Calculated properties

We ran r2SCAN+rVV10 on gadolinium-doped TiO2 anatase (2 Gd in place of titanium and 1 vacant oxygen site in 8 formula units) (lowest arrangement found, stress-free, space group P1, the ideal anatase cell's axes a ≤ b) (remark: this method missed its lab check; the anatase cell is probably only metastable; the anatase cell is partly reconstructed) and found that its b-axis soft-mode frequency is 207 cm-1, its fractional soft-mode contribution to ε_ion along a is 0.15 and its soft-mode fraction of the ionic dielectric constant along c is 0.14.
We ran transition-state theory on r2SCAN+rVV10 on Nb adatom at a close-packed Mo(110) step (remark: this method missed its lab check on barriers; the slab's magnetism may be an artefact) and found that its single-path rate of terrace migration by hopping at 25 °C is 18000 s⁻¹, its single-path rate of terrace migration by hopping at 100 °C is 730000 s⁻¹, its single-path rate of terrace migration by hopping at 250 °C is 5e+07 s⁻¹ and its single-path rate of terrace migration by hopping at 400 °C is 5.1e+08 s⁻¹.
When Br_O in ZnInGaO4 (R3m) (ordered model, (1 Ga + 3 Zn)-coordinated O site, charge +1, no free-carrier scattering, 1e20 defects/cm³) is calculated with HSE06 (partly with r2SCAN force constants) + T-matrix and Boltzmann transport (remark: the same calculation in r2SCAN missed its lab check on dopants that give free carriers; the real, disordered material conducts heat much less well), the average mass-only phonon-defect scattering rate at 0.5 THz is 0.0048 ns⁻¹, the average mass-only phonon-defect scattering rate at 1 THz is 0.082 ns⁻¹, the average mass-only phonon-defect scattering rate at 1.5 THz is 0.49 ns⁻¹, the average mass-only phonon-defect scattering rate at 2 THz is 1.8 ns⁻¹, the average mass-only phonon-defect scattering rate at 3 THz is 10 ns⁻¹ and the average mass-only phonon-defect scattering rate at 4 THz is 28 ns⁻¹.
We ran HSE06 on r2SCAN+rVV10 geometries on polar orthorhombic (Pca21) HfO2 with Al on 12.5% of the cation sites and compensating vacancies on 3.12% of the O sites ((111) film at -2% biaxial strain, one quasi-random Hf28Al4O62 cell, uniform polarization reversal through the tetragonal structure) (remark: a more distorted form of the stress-free polar phase is lower; the tetragonal structure is distorted) and found that its calculated VBM–CBM gap (at the transition state) is 5.70 eV.
When an O atom (neighbours In at 2.06 Å (which has 5 O), In at 2.07 Å (6 O), In at 2.14 Å (6 O)) in non-crystalline In–Ga–Zn oxide with [In]:[Ga]:[Zn] = 3:2:1 (defect-free, quenched sample 5, 1 eV broadening, energy scale calibrated to ZnO's measured peak) is calculated with LAK with a full core hole on r2SCAN geometries (remark: not checked against measurements; a learned potential made the glass), the O K-edge absorption cross section at the 1st of 3 peaks is 1.05 Mb, the σ_peak (O K-edge, 2nd of 3 peaks) is 0.76 Mb and the O K-edge XANES intensity at the top of peak 3 of 3 (as a cross section) is 0.55 Mb.
We ran r2SCAN on the H_i–V_B complex in zinc-blende BN (charge -1, C1 but nearly C3v symmetry, atom: the defect's H, with 1 N as neighbours) and found that its highest single-atom vibrational wavenumber with all other atoms frozen is 2946 cm-1, its single-atom vibrational frequency along the axis of intermediate stiffness with all other atoms frozen is 1275 cm-1 and its single-atom vibrational frequency in the softest direction with all other atoms frozen is 1016 cm-1.
When an O atom (neighbours Ga at 1.79 Å (which has 4 O), Zn at 1.96 Å (4 O), Zn at 1.99 Å (4 O)) in amorphous gallium zinc oxide with an atomic Ga:Zn ratio of 1:1 (defect-free, quenched sample 4, 1 eV broadening, energy scale calibrated to ZnO's measured peak) is calculated with r2SCAN with half a core hole (remark: not checked against measurements; a learned potential made the glass), the O K-edge absorption cross section at the 1st of 3 peaks is 1.06 Mb, the σ_peak (O K-edge, 2nd of 3 peaks) is 1.06 Mb and the O K-edge XANES intensity at the top of peak 3 of 3 (as a cross section) is 0.49 Mb.
When the gas-phase dissociation GaMe3(thf) → GaMe2(thf) + CH3 (thf: tetrahydrofuran) is calculated with ωB97M-V//ωB97X-D3(BJ) (remark: not checked against measurements), the BDE at 0 K is 3.40 eV.
When solid Zr2(thd)2(OiPr)6 (molecular crystal, space group P-1, 1 formula unit per primitive cell, an ordered model of a disordered crystal) is calculated with r2SCAN-D4//rev-vdW-DF2 (remark: the same calculation in rev-vdW-DF2 missed its lab check on differences between like compounds; melting and decomposition are ignored; this method overstates metal-organics' vapor pressures, on average over tenfold; a very soft mode may overstate the entropy and pressure), the log10 vapour pressure (Pa) at 25 °C is -6.9, the log10 vapour pressure (Pa) at 175 °C is 2.8, the log10 vapour pressure (Pa) at 225 °C is 4.8 and the log10 vapour pressure (Pa) at 275 °C is 6.3.
We ran G0W0@ωB97X-D3(BJ)//ωB97X-D3(BJ) on gaseous WF6(PMe3) (name: hexafluoro(trimethylphosphine)tungsten) (remark: not checked against measurements) and found that its ionisation energy of occupied level 7, counted from the highest, degenerate levels grouped is 14.1 eV, its ionisation energy of occupied level 8, counted from the highest, degenerate levels grouped is 14.4 eV, its ionisation energy of occupied level 9, counted from the highest, degenerate levels grouped is 14.7 eV, its ionisation energy of occupied level 10, counted from the highest, degenerate levels grouped is 14.9 eV, its ionisation energy of occupied level 11, counted from the highest, degenerate levels grouped is 15.3 eV and its ionisation energy of occupied level 12, counted from the highest, degenerate levels grouped is 15.4 eV.
We ran r2SCAN on a Si dangling bond (backed by two Si and one Ge, a model of the Pb1 centre) with added S near the interface of Si0.75Ge0.25(001)/SiO2 interface with Si0.75Ge0.25 pseudomorphically strained to Si (1.0 Å into the Si0.75Ge0.25 from interface 1) (remark: one site in one model; shallow levels aren't counted; a lower structure may be missing; the passivant also bonds to other atoms; its rebonding leaves an atom further out short of a bond; its depth differs with its charge) and found that its stable charge state q at EF = EV (Si0.75Ge0.25) is 0.00 e and its stable defect charge state at EF = EC of Si0.75Ge0.25 is -1 e.
When the reaction Si-N + CH3OH → Si-OCH3 + H-N of one molecule with one Si-N bond in SiOCN glass (H atomic fraction 11%, model stoichiometry Si40O40N18C10H14) (at one 1.72 Å bond picked for a low transition state, with the attacked Si bonded to 1 O and 3 N, and the leaving N to 1 H and 2 Si at angles of 116° and 116° to the bond) is calculated with r2SCAN on r2SCAN+rVV10 geometries (remark: the same calculation in r2SCAN+rVV10 missed its lab check on reaction energies; the glass is a bond-switching model; the attacked bond doesn't fully break), the reaction energy relative to the gas-phase molecule and the pristine glass (negative = exothermic) is -0.32 eV.
When wurtzite ZnS with 50% Mg on the cation sublattice (stress-free, one quasi-random Zn24Mg24S48 cell) is calculated with HSE06 (remark: not checked against measurements), the static dielectric constant perpendicular to c at fixed strain is 7.20, the clamped static relative permittivity along the c axis is 7.70, the ε∞,⊥ is 4.35 and the ε∞ (E ∥ c) is 4.43.
We ran transition-state theory on RPBE with PBEsol's prefactor on a Ta adatom on Ir(110) (remark: the same calculation in r2SCAN+rVV10 missed its lab check on barriers) and found that its jump rate per path along the easiest diffusion direction at 25 °C is 0.047 s⁻¹, its jump rate per path along the easiest diffusion direction at 100 °C is 25 s⁻¹, its jump rate per path along the easiest diffusion direction at 250 °C is 31000 s⁻¹ and its jump rate per path along the easiest diffusion direction at 400 °C is 1.6e+06 s⁻¹.
When Nb4 cluster adsorbed on clean AlN(10-10) (lowest form found, unreacted with the surface) is calculated with PBEsol (remark: the same calculation in r2SCAN+rVV10 missed its lab check; the program warned about an electronic state; the flat form isn't level), the cluster binding energy per atom with respect to atoms in vacuum (> 0 if bound) is 5.89 eV.
When Ca-doped tetragonal (P42/nmc) Hf0.25Zr0.75O2 with Ca on 6.25% of cation sites and compensating vacancies on 3.12% of O sites (stress-free, one quasi-random Zr23Hf7Ca2O62 cell) is calculated with LDA (remark: the same calculation in r2SCAN+rVV10 missed its lab check; the tetragonal cell is distorted, and is tetragonal only on average), the energy relative to the polar orthorhombic Pca2_1 phase is -36.1 meV per formula unit.
When gaseous Ga(acac)2 (name: bis(acetylacetonato)gallium) is calculated with G0W0@ωB97X-D3(BJ)//ωB97X-D3(BJ) (remark: not checked against measurements), the ionisation energy of occupied level 13, counted from the highest, degenerate levels grouped is 12.4 eV, the ionisation energy of occupied level 14, counted from the highest, degenerate levels grouped is 12.8 eV, the ionisation energy of occupied level 15, counted from the highest, degenerate levels grouped is 13.2 eV, the ionisation energy of occupied level 16, counted from the highest, degenerate levels grouped is 13.4 eV, the ionisation energy of occupied level 17, counted from the highest, degenerate levels grouped is 13.4 eV and the ionisation energy of occupied level 18, counted from the highest, degenerate levels grouped is 13.4 eV.
We ran DD-r2SCAN on Zn_Sn in rutile SnO2 (net spin 3 μB at charge +1 and 2 μB at charge 0) (remark: the same atoms are lower as another defect; such values missed their lab check) and found that its vertical emission energy for recombination of a conduction band electron with the defect in charge state +1 is 1.54 eV, its vertical photoionization energy for electron emission from charge state 0 is 3.97 eV and its vertical photoionisation energy for hole release from charge state +1 is 2.45 eV.
We ran rev-vdW-DF2//r2SCAN+rVV10 on F2 on hydroxylated β-Ga2O3(010) (5.8 terminal and 5.8 bridging OH per nm²) (coverage 0.73 per nm², reacted: split into OHF (with OH from the surface, unbound) and F (on Ga), 1 F-F bond opened) (remark: not checked against measurements; other products may be lower) and found that its reactive adsorption energy relative to the gas-phase molecule (negative = exothermic) is -2.31 eV.
We ran PBEsol ΔSCF on r2SCAN geometries on a Hf atom (bonded to 6 O at 2.02 to 2.21 Å and 1 H at 2.15 Å; bonded to the added H; 3.2 Å into the monoclinic HfO2(010) from the electrode's outer plane) at H on O's site (1.8 Å into the monoclinic HfO2(010) from the electrode's outer plane) in a stack of monoclinic HfO2(010) between Mo(110) electrodes with 5.6 more O per nm² (remark: atoms' shifts narrowly missed their lab check; one small model of the interface; a final state screened by an electron from the metal, up to 1 eV under the poorly screened one; the shift's zero is unsure by a few tenths of an eV; the frozen core made Hf's shifts 21% too large in test molecules) and found that its ΔBE(Hf 4f) vs. the defect-free m-HfO2(010) mean at 3–5.5 Å from the metal is -0.32 eV, its Hf 4f ΔBE, initial-state part (ref. mean line 3–5.5 Å from the metal in defect-free m-HfO2(010)) is -0.11 eV and its Hf 4f ΔBE, final-state part (ref. mean line 3–5.5 Å from the metal in defect-free m-HfO2(010)) is -0.21 eV.
We ran r2SCAN+rVV10 on Hf0.5Zr0.5O2 (polar orthorhombic, No. 29) doped with Al on 6.25% of cation sites and F on 3.12% of anion sites (stress-free, one quasi-random Hf15Zr15Al2O62F2 cell) and found that its mass density ρ is 7.980 g/cc and its effective polar phonon wavenumber is 306 cm-1.
When N_i in monoclinic ZrO2 (P21/c) (net spin 0 μB at charge -1 and 1 μB at charge -2) is calculated with DD-r2SCAN (remark: a lower electronic state was found; one charge is never the lowest (negative U); one vibration describes it poorly; the carrier changes its orbital on the way; the host also self-traps holes; from an extrapolated curve; such barriers missed their lab check, and real ones can be far lower), the Marcus barrier for valence-band hole capture by the -2 charge state is 0.17 eV.
When an O atom (in C12H28HfO4; bonded to C and Hf; O-C 1.41 Å, O-Hf 1.94 Å) of reacted Hf(OiPr)4 (split into C9H21HfO3 (on O) and C3H7O (on Si)) on amorphous SiO2 bearing 4.1 OH groups per square nanometer (coverage 0.34 per nm²) is calculated with HSE06 ΔSCF on r2SCAN+rVV10 geometries (remark: its lab check passed, but had no case like this; one small patch, and a learned potential made the glass; the surface is metastable, as it has a lower form; other products may be lower), the BE(O 1s) relative to E_vac of the surface prior to adsorption (single-line experimental calibration) is 535.68 eV and the O 1s binding energy shift relative to the substrate peak is -2.49 eV.
When the reaction NH2* + H2S → SH* + NH3 (surface group's replacement) on amorphous Si2N2O with 1.7 NH2, 3.4 OH and 3.4 NH per nm² (1.18 nm² cell) is calculated with rev-vdW-DF2//r2SCAN+rVV10 (remark: not checked against measurements; a higher saddle may lie on the way; its edge-sharing tetrahedra may be unusually reactive; one patch of a glass that a learned potential made; the by-product is still bonded), the reverse energy barrier from the product state before desorption is 0.19 eV.